r2SCAN+rVV10 predicts that GeO2–TiO2 glass (68 mol% GeO2, 32 mol% TiO2) (remark: a learned potential made the glass) has an electronic dielectric constant of 3.29 and a static dielectric constant of 8.82.

r2SCAN+rVV10 predicts that ZrO2–Sc2O3 glass (90.1 mol% ZrO2, 9.9 mol% Sc2O3) (remark: a learned potential made the glass) has an electronic dielectric constant of 4.73 and a static dielectric constant of 24.4.

r2SCAN+rVV10 predicts that (Al2O3)0.439(HfO2)0.561 glass (remark: a learned potential made the glass) has an electronic dielectric constant of 3.47 and a static dielectric constant of 12.5.

r2SCAN+rVV10 predicts that N43.4Si30.8H25.8 glass (mass density 2.3 g cm⁻³) (remark: a learned potential made the glass) has an electronic dielectric constant of 3.55 and a static dielectric constant of 6.42.

r2SCAN+rVV10 predicts that amorphous In17Ge15Se68 (remark: a learned potential made the glass) has an electronic dielectric constant of 7.37 and a static dielectric constant of 12.9.

r2SCAN+rVV10 gives (ZrO2)0.701(Al2O3)0.149(Sc2O3)0.149 glass (remark: a learned potential made the glass) an electronic dielectric constant of 4.31 and a static dielectric constant of 19.9.

r2SCAN+rVV10 predicts that Si23As11Te8Se58 glass (at.%) (remark: a learned potential made the glass) has an electronic dielectric constant of 5.35 and a static dielectric constant of 6.86.

r2SCAN+rVV10 predicts that amorphous Si oxynitride with 21% N (remark: a learned potential made the glass) has an electronic dielectric constant of 2.43 and a static dielectric constant of 4.52.

r2SCAN+rVV10 gives Si0.51Ca0.49O0.77N0.49 glass (remark: a learned potential made the glass) an electronic dielectric constant of 3.34 and a static dielectric constant of 11.7.

r2SCAN+rVV10 gives amorphous La62Si23Hf9Al6 oxide (remark: a learned potential made the glass) an electronic dielectric constant of 3.68 and a static dielectric constant of 18.1.

r2SCAN+rVV10 gives (SnO2)0.71(WO3)0.16(MgO)0.13 glass (remark: a learned potential made the glass) an electronic dielectric constant of 4.06 and a static dielectric constant of 14.2.

r2SCAN+rVV10 gives amorphous Nb57Ti37Ta6 oxide (remark: a learned potential made the glass) an electronic dielectric constant of 5.07 and a static dielectric constant of 32.4.

r2SCAN+rVV10 gives (HfO2)0.604(Al2O3)0.157(La2O3)0.101(TiO2)0.138 glass (remark: a learned potential made the glass) an electronic dielectric constant of 4.03 and a static dielectric constant of 17.5.

r2SCAN+rVV10 gives Si34Te66 glass (at.%) (remark: a learned potential made the glass) an electronic dielectric constant of 8.97 and a static dielectric constant of 12.3.

r2SCAN+rVV10 gives Hf0.91Zr0.09O1.8N0.14 glass (remark: a learned potential made the glass) an electronic dielectric constant of 4.65 and a static dielectric constant of 22.8.

r2SCAN+rVV10 gives (ZrO2)0.528(Ta2O5)0.227(HfO2)0.16(SiO2)0.086 glass (remark: a learned potential made the glass) an electronic dielectric constant of 4.30 and a static dielectric constant of 20.0.

r2SCAN+rVV10 gives (SiO2)0.851(Al2O3)0.149 glass (remark: a learned potential made the glass; the cells have voids) an electronic dielectric constant of 2.25 and a static dielectric constant of 4.35.

r2SCAN+rVV10 gives amorphous Ti60Zr28Mg12 oxide (remark: a learned potential made the glass) an electronic dielectric constant of 5.04 and a static dielectric constant of 24.8.

r2SCAN+rVV10 gives SnO2–In2O3–Ga2O3 glass (75 mol% SnO2, 16.2 mol% In2O3, 8.8 mol% Ga2O3) (remark: a learned potential made the glass) an electronic dielectric constant of 4.28 and a static dielectric constant of 16.5.

r2SCAN+rVV10 gives (Al2O3)0.429(SiO2)0.571 glass (remark: a learned potential made the glass) an electronic dielectric constant of 2.53 and a static dielectric constant of 6.45.

r2SCAN+rVV10 predicts that (Al2O3)0.63(MgO)0.319(La2O3)0.05 glass (remark: a learned potential made the glass) has an electronic dielectric constant of 2.93 and a static dielectric constant of 9.65.

r2SCAN+rVV10 gives amorphous Hf51Al49 oxynitride with 34% N (remark: a learned potential made the glass) an electronic dielectric constant of 4.51 and a static dielectric constant of 17.6.

r2SCAN+rVV10 gives (In2O3)0.438(MgO)0.462(Al2O3)0.1 glass (remark: a learned potential made the glass) an electronic dielectric constant of 3.82 and a static dielectric constant of 13.2.

r2SCAN+rVV10 gives Hf0.67Y0.33O1.29N0.36 glass (remark: a learned potential made the glass) an electronic dielectric constant of 4.82 and a static dielectric constant of 21.1.